HSE06-D3(BJ)//r2SCAN+rVV10 run on bare monoclinic HfO2(-111), reaction Hf(SCH3)* + CH3SH(g) → Hf(SCH3)2* + H* (on O) at a top Hf atom (originally bonded to 6 O), 1.31 nm² cell (remark: not checked against measurements) finished: reaction energy of the ligand's uptake = -1.55 eV
rev-vdW-DF2//r2SCAN+rVV10 run on LaF3(0001) surface, reaction La* + F* + Zn(C2H5)2(g) → La(C2H5)* + ZnF(C2H5)(g) at a top La atom (originally bonded to 9 F), surface area of 1.33 nm² per cell (remark: not checked against measurements) finished: reaction energy of the ligand's uptake = 1.68 eV